PBEsol+DMFT gives V2GaO6 [C2/m] a largest long-lived d-shell local moment in the paramagnetic state of 0.394 μ_B, an instantaneous d-shell moment (maximum over sites) of 1.494 μ_B and a mass enhancement factor of 1.615. PBEsol+DMFT predicts that Ti$_{6}$NO [#148] has a largest long-lived d-shell local moment in the paramagnetic state of 0.127 μ_B, an instantaneous d-shell moment (maximum over sites) of 1.615 μ_B and a mass enhancement factor of 1.229. PBEsol+DMFT gives SrNbNO$_{2}$ [#46] a largest long-lived d-shell local moment in the paramagnetic state of 0.052 μ_B and an instantaneous d-shell moment (maximum over sites) of 1.469 μ_B. PBEsol+DMFT gives ordered Hf$_{0.5}$Zr$_{0.5}$Fe$_{2}$ [#164] (on the lattice of HfTiFe4) a largest long-lived d-shell local moment in the paramagnetic state of 0.791 μ_B, an instantaneous d-shell moment (maximum over sites) of 1.970 μ_B and a mass enhancement factor of 1.928. PBEsol+DMFT gives RbMnS$_{2}$ [#119] (on the lattice of RbMnSe2) a largest long-lived d-shell local moment in the paramagnetic state of 3.620 μ_B and an instantaneous d-shell moment (maximum over sites) of 3.817 μ_B. PBEsol+DMFT predicts that Hf$_{2}$CoPd$_{3}$Ge$_{3}$ [#38] (on the lattice of Ti2CoPd3Ge3) has a largest long-lived d-shell local moment in the paramagnetic state of 0.523 μ_B, an instantaneous d-shell moment (maximum over sites) of 1.455 μ_B and a mass enhancement factor of 1.357. PBEsol+DMFT gives MnB$_{4}$ [#71] (+3% shear strain between [001] and [100]) a largest long-lived d-shell local moment in the paramagnetic state of 0.458 μ_B, an instantaneous d-shell moment (maximum over sites) of 1.800 μ_B and a mass enhancement factor of 2.016. PBEsol+DMFT predicts that Mn3NiS6 [R-3] has a largest long-lived d-shell local moment in the paramagnetic state of 3.636 μ_B and an instantaneous d-shell moment (maximum over sites) of 3.810 μ_B.